SevenNet-0 (machine-learned potential) run on Y4Ge2N(001) [#139], 7.5 Å film finished: surface energy = 0.62 J/m²
r²SCAN+rVV10 run on Hf4CN3 [#123] finished: density of states within about 0.4 eV of the Fermi level = 0.256 states/eV per atom